First-principles data

6H-SiC (P63mc), started as P63mc
functional: PET-MAD-S 1.6+D3(BJ) (machine-learned potential)
relative energy E<sub>rel</sub> (reference: P3m1 structure): -1.33 meV per atom